First-principles data

According to r2SCAN ΔSCF, a Ga atom (with a share of the trapped electrons; neighbours O at 1.87, 1.97 and 1.98 Å; nearest metal Zn at 2.60 Å; 1.54 Å from the defect) at an O vacancy with one H 2.0 Å away (charge -1; as H on metal; the missing O was bonded to 2 Ga and 2 Zn; the metals nearest to the vacant site are Ga at 1.5 Å, Zn at 1.6 Å, Ga at 2.0 Å, Zn at 2.7 Å and Zn at 2.8 Å) in amorphous Ga-Zn oxide (Ga:Zn = 2:1) (remark: not checked against measurements; a learned potential made the glass; metals trap two of the electrons; without the cell's charged background, about 0.2 eV higher per unit of positive charge) has a ΔEB(Ga 2p) with respect to the pristine-film Ga average of -0.92 eV.
At the PBEsol ΔSCF on r2SCAN geometries level, a Ga–N defect pair (Ga_Zr–N_O) in monoclinic zirconium(IV) oxide (charge +2, on the O site with 3 Zr at 2.05 to 2.16 Å, atom: Ga with 4 O at 1.89 to 1.99 Å and 1 N at 1.91 Å, part of the defect) (remark: such values missed their lab check, which had only other elements) shows a Ga 2p core-level binding energy shift relative to substitutional Ga on the Zr site in charge state -1 of 0.50 eV.
At the r2SCAN ΔSCF level, a Ga atom (neighbours O at 1.78, 1.86 and 1.89 Å; H at 1.53 Å; nearest metal Zn at 3.21 Å; 1.53 Å from the defect) at an O vacancy holding one H (charge -1; as H on metal; the missing O was bonded to 3 Ga; nearest metals Ga at 1.6 Å, Ga at 1.7 Å, Ga at 2.1 Å, Ga at 3.4 Å and Ga at 3.5 Å) in non-crystalline In–Ga–Zn oxide with [In]:[Ga]:[Zn] = 1:4:1 (remark: not checked against measurements; a learned potential made the glass; metals trap two of the electrons, and in HSE06 such forms are almost never as stable as charge +1; without the cell's charged background, about 0.2 eV higher per unit of positive charge) shows a ΔEB(Ga 2p) with respect to the pristine-film Ga average of -0.51 eV.
At the r2SCAN ΔSCF level, a Ga atom (neighbours O at 1.89, 1.94, 1.97 and 2.04 Å; H at 1.58 Å; nearest metal Ga at 2.96 Å; 1.58 Å from the defect) at interstitial H (charge -1; as H on metal; nearest metals Ga at 1.6 Å, Ga at 1.9 Å, Ga at 2.6 Å, Ga at 2.9 Å and Ga at 3.0 Å) in amorphous In-Ga mixed oxide with a molar In-to-Ga ratio of 1:5 (remark: not checked against measurements; a learned potential made the glass; usually not the lowest form at this charge; without the cell's charged background, about 0.2 eV higher per unit of positive charge) shows a ΔEB(Ga 2p) with respect to the pristine-film Ga average of 0.02 eV.
At the r2SCAN ΔSCF level, a Ga atom (with a share of the trapped electrons; neighbours O at 1.92, 1.94 and 2.05 Å; nearest metal In at 2.87 Å; 2.45 Å from the defect) at interstitial H (charge -1; as a hydroxyl; nearest metals Ga at 2.4 Å, Ga at 2.5 Å, In at 2.6 Å, In at 2.7 Å and Zn at 3.2 Å) in non-crystalline In–Ga–Zn oxide with [In]:[Ga]:[Zn] = 3:1:2 (remark: not checked against measurements; a learned potential made the glass; it may ionize in a larger cell; metals trap two of the electrons, and in HSE06 such forms are almost never as stable as charge +1; without the cell's charged background, about 0.2 eV higher per unit of positive charge) shows a ΔEB(Ga 2p) with respect to the pristine-film Ga average of -0.55 eV.
At the PBEsol ΔSCF on HSE06 geometries level, a Ga atom (bonded to 1 O at 1.89 Å and 3 N at 1.91 to 2.00 Å; bonded to the added O; 1.3 Å into the GaN from the interface at the N face (000-1) of GaN) at an N dangling bond (backed by three Ga) with O in place of the N (charge 0; 1.0 Å into the GaN from the interface at the N face (000-1) of GaN) in a stack of SiO2 on the polar faces of GaN (remark: atoms' shifts narrowly missed their lab check; one small model of the interface) shows a Ga 2p binding energy shift with respect to the same atom without the defect of 0.21 eV, a ΔEB^initial(Ga 2p) vs. the same atom without the defect of 0.11 eV and a Ga 2p ΔBE, final-state part (with defect minus without, same atom) of 0.10 eV.
At the r2SCAN ΔSCF level, Ca on Ga's site next to a vacancy of O in beta-Ga2O3 in C2/m (charge -1, on the O site with 3 Ga at 1.84 to 1.94 Å and the Ga site with 6 O at 1.94 to 2.07 Å, atom: Ga with 3 O at 1.87 to 1.91 Å and 1 Ga at 2.53 Å, 1.6 Å from the defect) (remark: such values missed their lab check, which had only other elements) shows a Ga 2p core-level shift relative to the same site in the perfect crystal of -0.59 eV, a Ga 2p BE shift referenced to the mean over Ga sites in the pristine host of -0.54 eV, an initial-state component of the gallium 2p XPS chemical shift, referenced to the same crystallographic site in the defect-free host of -0.11 eV and a screening contribution to the Ga 2p binding-energy shift with respect to the corresponding site in the pristine crystal of -0.48 eV.
At the r2SCAN ΔSCF level, a Ga atom (neighbours O at 1.82, 1.83 and 1.86 Å; H at 1.64 Å; nearest metal Ga at 3.01 Å; 1.64 Å from the defect) at an O vacancy holding two H (charge +2; as one H on metal and a hydroxyl; the missing O was bonded to 1 In and 2 Ga; nearest metals Ga at 1.9 Å, In at 1.9 Å, Ga at 3.1 Å, Ga at 3.2 Å and Ga at 3.6 Å) in non-crystalline In–Ga–Zn oxide with [In]:[Ga]:[Zn] = 2:3:1 (remark: not checked against measurements; a learned potential made the glass; includes a lasting rearrangement of the glass; without the cell's charged background, about 0.2 eV higher per unit of positive charge) shows a ΔEB(Ga 2p) with respect to the pristine-film Ga average of 0.34 eV.
According to LAK ΔSCF on r2SCAN geometries, a Ga atom (with a share of the trapped electrons; neighbours O at 1.91, 1.98 and 1.98 Å; nearest metal Ga at 2.54 Å; 1.79 Å from the defect) at an O vacancy holding one H (charge -1; as H on metal; the missing O was bonded to 1 In and 2 Ga; nearest metals Ga at 1.7 Å, Ga at 1.8 Å, In at 2.4 Å, Zn at 2.8 Å and Zn at 3.2 Å) in amorphous InGaZnO4 (remark: not checked against measurements; a learned potential made the glass; metals trap two of the electrons, and in HSE06 such forms are almost never as stable as charge +1; without the cell's charged background, about 0.2 eV higher per unit of positive charge) has a ΔEB(Ga 2p) with respect to the pristine-film Ga average of -0.31 eV.
According to LAK ΔSCF on r2SCAN geometries, the nearest metal to an H on metal at an O vacancy holding one H (charge +1) in non-crystalline In–Ga–Zn oxide with [In]:[Ga]:[Zn] = 1:3:6 (remark: not checked against measurements; a learned potential made the glass; without the cell's charged background, about 0.2 eV higher per unit of positive charge; some sites include a lasting rearrangement of the glass) has a Ga 2p ⟨ΔEb⟩ over 13 Ga sites (zero at the mean Ga binding energy of the film without defects) of 0.18 eV, a Ga 2p BE shift vs. the defect-free film's Ga mean (lowest of 13 Ga sites) of -0.20 eV, a maximum ΔEB(Ga 2p) over 13 Ga-occupied sites, referenced to the mean for Ga in the defect-free film of 0.56 eV, a Zn 2p ⟨ΔEb⟩ over 9 Zn sites (zero at the mean Zn binding energy of the film without defects) of 0.43 eV, a Zn 2p BE shift vs. the defect-free film's Zn mean (lowest of 9 Zn sites) of 0.10 eV and a maximum ΔEB(Zn 2p) over 9 Zn-occupied sites, referenced to the mean for Zn in the defect-free film of 0.68 eV.
At the LAK ΔSCF on r2SCAN geometries level, a Ga atom (neighbours O at 1.83, 1.89 and 1.93 Å; H at 1.55 Å; nearest metal Ga at 3.11 Å; 1.55 Å from the defect) at an O vacancy with one H 3.8 Å away (charge -1; as H on metal; the missing O was bonded to 3 Ga; the metals nearest to the vacant site are Ga at 1.4 Å, In at 2.1 Å, Zn at 2.4 Å, Ga at 3.3 Å and Ga at 3.4 Å) in non-crystalline In–Ga–Zn oxide with [In]:[Ga]:[Zn] = 1:3:2 (remark: not checked against measurements; a learned potential made the glass; metals trap two of the electrons, and in HSE06 such forms are almost never as stable as charge +1; without the cell's charged background, about 0.2 eV higher per unit of positive charge) shows a ΔEB(Ga 2p) with respect to the pristine-film Ga average of -0.25 eV.
At the PBEsol ΔSCF on r2SCAN geometries level, a Sb-site vacancy (V_Sb) in GaSb (gallium(III) antimonide) (charge -1, atom: Ga with 3 Sb at 2.71 to 2.96 Å and 1 Ga at 2.84 Å, 2.1 Å from the defect) (remark: such values missed their lab check, which had only other elements; metastable, as the same atoms form a lower defect; one k-point can split like atoms by about 0.3 eV; less sure, as charge may have moved towards the hole) shows a ΔBE(Ga 2p) vs. defect-free bulk of -0.31 eV.
At the HSE06 ΔSCF on r2SCAN geometries level, a Ga atom (neighbours O at 1.85, 1.89, 1.96 and 2.24 Å; H at 1.60 Å; nearest metal Ga at 2.89 Å; 1.6 Å from the defect) at an O vacancy holding one H (charge +1; as H on metal; the missing O was bonded to 2 Ga and 1 Zn; nearest metals Ga at 1.8 Å, Zn at 2.0 Å, Ga at 3.1 Å, Ga at 3.5 Å and Zn at 3.6 Å) in amorphous Ga-Zn mixed oxide with a molar Ga-to-Zn ratio of 1:1 (remark: not checked against measurements; a learned potential made the glass; without the cell's charged background, about 0.2 eV higher per unit of positive charge) shows a ΔEB(Ga 2p) with respect to the pristine-film Ga average of 0.27 eV.
According to HSE06 ΔSCF on r2SCAN geometries, a Ga–Ti defect pair (Ga_Al–Ti_Al) in AlN (aluminium nitride) (charge +1, atom: Ga with 4 N at 1.93 to 1.99 Å, part of the defect) (remark: such values missed their lab check, which had only other elements) has a Ga 2p core-level binding energy shift relative to substitutional Ga on the Al site in charge state 0 of 0.59 eV.
According to LAK ΔSCF on r2SCAN geometries, a Ga atom (with a share of the trapped electrons; neighbours O at 1.88, 1.88 and 1.93 Å; nearest metal Ga at 2.56 Å; 1.51 Å from the defect) at an O vacancy (charge 0; the missing O was bonded to 2 In and 2 Ga; nearest metals Ga at 1.5 Å, Ga at 1.7 Å, In at 2.5 Å, In at 2.7 Å and In at 3.6 Å) in amorphous In-Ga oxide (In:Ga = 3:1) (remark: not checked against measurements; a learned potential made the glass) has a ΔEB(Ga 2p) with respect to the pristine-film Ga average of -0.17 eV.
According to PBEsol ΔSCF on HSE06 geometries, a Ga atom (bonded to 3 N at 1.90 to 1.94 Å and 1 S at 2.25 Å; bonded to the added S; 1.6 Å into the GaN from the interface at the N face (000-1) of GaN) at an N dangling bond (backed by three Ga) with S in place of the N (charge 0; 0.6 Å into the GaN from the interface at the N face (000-1) of GaN) in a stack of Al2SiO5 on GaN(0001) (remark: atoms' shifts narrowly missed their lab check; one small model of the interface) has a Ga 2p core-level shift relative to the mean binding energy inside defect-free GaN of -0.08 eV, a gallium 2p chemical shift excluding final-state screening, referred to the average photoemission line inside the GaN without the defect of 0.00 eV and a final-state shift ΔE_fin(Ga 2p) relative to the defect-free GaN interior mean of -0.08 eV.
At the HSE06 ΔSCF on r2SCAN geometries level, a Ga atom (with a share of the trapped electrons; neighbours O at 1.89 and 2.03 Å; H at 1.70 Å; nearest metal In at 2.64 Å; 1.53 Å from the defect) at an O vacancy holding one H (charge -1; as H on metal; the missing O was bonded to 3 In and 1 Ga; nearest metals Ga at 1.5 Å, In at 2.4 Å, In at 2.4 Å, In at 2.5 Å and Ga at 3.6 Å) in amorphous In-Ga oxide (In:Ga = 1:1) (remark: not checked against measurements; a learned potential made the glass; it may ionize in a larger cell; metals trap two of the electrons, and in HSE06 such forms are almost never as stable as charge +1; without the cell's charged background, about 0.2 eV higher per unit of positive charge) shows a ΔEB(Ga 2p) with respect to the pristine-film Ga average of -0.18 eV.
At the HSE06 ΔSCF on r2SCAN geometries level, a Ga atom (neighbours O at 1.81, 1.86 and 1.93 Å; H at 1.58 Å; nearest metal Ga at 3.18 Å; 1.58 Å from the defect) at an O vacancy holding one H (charge -1; as H on metal; the missing O was bonded to 2 In and 1 Ga; nearest metals Ga at 1.6 Å, In at 2.4 Å, In at 2.5 Å, Ga at 3.2 Å and Ga at 3.4 Å) in amorphous In-Ga mixed oxide with a molar In-to-Ga ratio of 1:2 (remark: not checked against measurements; a learned potential made the glass; metals trap two of the electrons, and in HSE06 such forms are almost never as stable as charge +1; includes a lasting rearrangement of the glass; without the cell's charged background, about 0.2 eV higher per unit of positive charge) shows a ΔEB(Ga 2p) with respect to the pristine-film Ga average of 0.12 eV.
At the HSE06 ΔSCF on r2SCAN geometries level, a Ga atom (neighbours O at 1.79, 1.85, 1.86 and 1.90 Å; nearest metal Ga at 2.77 Å) in amorphous Ga-Zn oxide (Ga:Zn = 1:2) (defect-free, quenched sample 6) (remark: not checked against measurements; a learned potential made the glass) shows a ΔEB(Ga 2p) with respect to the pristine-film Ga average of -0.20 eV.
At the PBEsol ΔSCF on HSE06 geometries level, a Ga atom (bonded to 4 N at 1.86 to 2.00 Å; 1.9 Å from the defect's centre; 1.6 Å into the Al0.25Ga0.75N from the interface at the N face (000-1) of Al0.25Ga0.75N) at an N dangling bond (backed by three Ga) (charge -1; 1.0 Å into the Al0.25Ga0.75N from the interface at the N face (000-1) of Al0.25Ga0.75N) in a stack of Al0.25Ga0.75N(0001)–Al2O3 interface structure (remark: atoms' shifts narrowly missed their lab check; one small model of the interface; the glass has partly ordered) shows a Ga 2p core-level shift relative to the mean binding energy inside defect-free Al0.25Ga0.75N of -0.61 eV, a gallium 2p chemical shift excluding final-state screening, referred to the average photoemission line inside the Al0.25Ga0.75N without the defect of -0.65 eV and a final-state shift ΔE_fin(Ga 2p) relative to the defect-free Al0.25Ga0.75N interior mean of 0.04 eV.
At the PBEsol ΔSCF on r2SCAN geometries level, Ga on Ge's site next to P on Ge's site in diamond-cubic Ge in Fd-3m (at the measured lattice, charge 0, atom: Ga with 1 P at 2.41 Å and 3 Ge at 2.43 to 2.44 Å, part of the defect) (remark: such values missed their lab check, which had only other elements; one k-point can split like atoms by about 0.3 eV) shows a Ga 2p core-level binding energy shift relative to substitutional Ga on the Ge site in charge state -1 of 0.49 eV.
At the r2SCAN ΔSCF level, a Ga atom (neighbours O at 1.84, 1.85 and 1.86 Å; H at 1.62 Å; nearest metal Zn at 3.02 Å; 1.62 Å from the defect) at an O vacancy holding two H (charge +2; as one H on metal and a hydroxyl; the missing O was bonded to 2 Ga and 1 Zn; nearest metals Ga at 1.7 Å, Zn at 2.0 Å, Ga at 2.9 Å, Zn at 3.0 Å and Ga at 3.3 Å) in amorphous Ga-Zn mixed oxide with a molar Ga-to-Zn ratio of 1:5 (remark: not checked against measurements; a learned potential made the glass; without the cell's charged background, about 0.2 eV higher per unit of positive charge) shows a ΔEB(Ga 2p) with respect to the pristine-film Ga average of 0.45 eV.
At the HSE06 ΔSCF on r2SCAN geometries level, a C–Sn defect pair (C_As–Sn_In) in CuAu-type InGaAs2 (In and Ga in alternate (001) planes (the real alloy is mostly random), charge 0, atom: Ga with 1 C at 2.07 Å and 3 As at 2.53 to 2.55 Å, 2.1 Å from the defect) (remark: such values missed their lab check, which had only other elements; one k-point can split like atoms by about 0.3 eV) shows a ΔBE(Ga 2p) vs. defect-free bulk of -0.05 eV.
At the r2SCAN ΔSCF on HSE06 geometries level, a Ga atom (bonded to 3 N at 1.95 to 2.00 Å; 1.9 Å from the defect's centre; 6.1 Å into the GaN from the interface at the Ga face (0001) of GaN) at an N vacancy (charge 0; spin moment 1 μB; 6.2 Å into the GaN from the interface at the N face (000-1) of GaN) in a stack of fully strained Al0.25Ga0.75N on (0001) GaN (remark: atoms' shifts narrowly missed their lab check; one small model of the interface; the alloy is an ordered stand-in; the mean of any spin-split line) shows a Ga 2p binding energy shift with respect to the same atom without the defect of -0.25 eV.